Computed values

NH2/NH-terminated a-Si3N4 (4.3 NH2 nm⁻², 4.3 NH nm⁻²), etch step (*N)3SiF + HCl(g) → (*N)2SiClF + *NH (HCl breaking the Si-N back bond), cleavage of the 1.73 Å bond of the Si initially coordinated by F at 1.60 Å and N at 1.73, 1.76 and 1.78 Å, cell area 1.16 nm²
functional: HSE06-D3(BJ)//r2SCAN+rVV10
remark: r2SCAN+rVV10 missed its lab check on barriers; a higher saddle may lie on the way; a lower path may exist; its edge-sharing tetrahedra may be unusually reactive; one patch of a glass that a learned potential made; one site of one small amorphous model; the surface is metastable, as it has a lower form
ETS (relative to separated reactants): 0.55 eV

amorphous silicon oxycarbide with 9% C and no H (modelled as Si42C10O64), reaction Si-C + CH3OH → Si-OCH3 + H-C of one molecule with one Si-C bond, at one 1.94 Å bond picked for a low transition state, with the attacked Si bonded to 3 O and 1 C, and the leaving C to 4 Si at angles of 106°, 110° and 114° to the bond
functional: PBE0-D3(BJ) on r2SCAN+rVV10 geometries
remark: barely checked against measurements; the glass is a bond-switching model; probably about 0.2 eV too low, to judge by coupled cluster on molecules
barrier height ΔE‡ relative to the infinitely separated molecule and glass: 0.29 eV
activation energy Ea from the lowest-energy pre-reaction state at the bond: 0.94 eV

low-density SiO2 glass, reaction Si-O + HCl → Si-Cl + H-O of one molecule with one Si-O bond, site selected for a low-lying product state, Si–O distance 1.64 Å, first shell of 4 O for the attacked Si and 2 Si for the leaving O, Si–O–Si = 134°
functional: PBE0-D3(BJ) on r2SCAN+rVV10 geometries
remark: barely checked against measurements; the glass is a bond-switching model; probably about 0.2 eV too low, to judge by coupled cluster on molecules
barrier height ΔE‡ relative to the infinitely separated molecule and glass: 0.91 eV
activation energy Ea from the lowest-energy pre-reaction state at the bond: 1.22 eV

vitreous GeS2, reaction Ge-S + H2 → Ge-H + H-S of one molecule with one Ge-S bond, site selected for a low-lying product state, Ge–S distance 2.14 Å, first shell of 3 S for the attacked Ge and 2 Ge for the leaving S, Ge–S–Ge = 104°
functional: r2SCAN on r2SCAN+rVV10 geometries
remark: barely checked against measurements; a learned potential made the glass; probably about 0.2 eV too low, to judge by coupled cluster on molecules; the attacked bond doesn't fully break
barrier height ΔE‡ relative to the infinitely separated molecule and glass: 1.24 eV
activation energy Ea from the lowest-energy pre-reaction state at the bond: 1.25 eV

(2×1)-reconstructed Si(100) carrying one Cl on every dimer atom, etch step (*Si)2(*SiCl)SiCl + Cl(g) → (*Si)(*SiCl)SiCl2 + *Si• (Cl• breaking the Si-Si back bond; biaxially strained by -2%), 1.14 nm² surface cell
functional: rev-vdW-DF2//r2SCAN+rVV10
remark: r2SCAN+rVV10 missed its lab check on barriers; a barrierless path may exist; a lower path may exist; semilocal DFT tends to lower or remove radicals' barriers; the saddle may be that of another motion; without the halogen atom's spin-orbit coupling
ETS relative to the separated reactants: -0.22 eV

hydrogenated amorphous silicon carbide (SiC:H) with 42% H (modelled as Si40C44H60), reaction Si-CH3 + CH3OH → Si-OCH3 + CH4 of one molecule with one Si-CH3 bond, mean over 3 typical bonds
functional: r2SCAN+rVV10
remark: barely checked against measurements; the glass is a bond-switching model; probably about 0.2 eV too low, to judge by coupled cluster on molecules
barrier height ΔE‡ relative to the infinitely separated molecule and glass: 2.57 eV
activation energy Ea from the lowest-energy pre-reaction state at the bond: 2.22 eV

silicon-rich hydrogenated amorphous silicon nitride (SiN:H) with 13% H (modelled as Si52N56H16), reaction Si-H + NH3 → Si-NH2 + H2 of one molecule with one Si-H bond, lowest found in a search over such bonds
functional: r2SCAN+rVV10
remark: barely checked against measurements; the glass is a bond-switching model; probably about 0.2 eV too low, to judge by coupled cluster on molecules
barrier height ΔE‡ relative to the infinitely separated molecule and glass: 0.71 eV

amorphous SiOCN with 11 at.% H (Si40O40N18C10H14 model), reaction Si-C + H2S → Si-SH + H-C of one molecule with one Si-C bond, for a 1.88 Å Si–C bond picked as representative, Si environment 2 O + 1 N + 1 C, leaving C attached to 4 Si at 105°, 111° and 122° to the bond
functional: PBE0-D3(BJ) on r2SCAN+rVV10 geometries
remark: barely checked against measurements; the glass is a bond-switching model; probably about 0.2 eV too low, to judge by coupled cluster on molecules
barrier height ΔE‡ relative to the infinitely separated molecule and glass: 2.29 eV
activation energy Ea from the lowest-energy pre-reaction state at the bond: 2.75 eV

vitreous CaMgSi2O6, reaction Si-O + NH3 → Si-NH2 + H-O of one molecule with one Si-O bond, scission of one typical 1.68 Å bond, first shell of attacked Si: 4 O, of departing O: 2 Si + 1 Mg, O-centered angles involving this bond 96° and 126°
functional: r2SCAN+rVV10
remark: barely checked against measurements; a learned potential made the glass; other bonds change too; probably about 0.2 eV too low, to judge by coupled cluster on molecules; the search is unsure in glasses with a metal; includes a lasting rearrangement of the glass
barrier height ΔE‡ relative to the infinitely separated molecule and glass: 1.98 eV

vitreous GeSe, reaction Ge-Se + HCl → Ge-Cl + H-Se of one molecule with one Ge-Se bond, one Ge–Se–Ge linkage of 113° picked for low TS energy, reacting bond 2.41 Å, with 1 Se and 3 Ge on the attacked Ge and 2 Ge on the leaving Se
functional: r2SCAN+rVV10
remark: barely checked against measurements; a learned potential made the glass; probably about 0.2 eV too low, to judge by coupled cluster on molecules; the attacked bond doesn't fully break
barrier height ΔE‡ relative to the infinitely separated molecule and glass: 0.24 eV
activation energy Ea from the lowest-energy pre-reaction state at the bond: 0.82 eV

fluorinated silicate glass (SiOF) containing 7 at.% F (Si36F8O68 cell), reaction Si-O + H2S → Si-SH + H-O of one molecule with one Si-O bond, at one 1.59 Å bond picked as typical, with the attacked Si bonded to 1 F and 3 O, and the leaving O to 2 Si at an angle of 153° to the bond
functional: r2SCAN on r2SCAN+rVV10 geometries
remark: barely checked against measurements; the glass is a bond-switching model; probably about 0.2 eV too low, to judge by coupled cluster on molecules; the attacked bond doesn't fully break
barrier height ΔE‡ relative to the infinitely separated molecule and glass: 2.36 eV
activation energy Ea from the lowest-energy pre-reaction state at the bond: 2.35 eV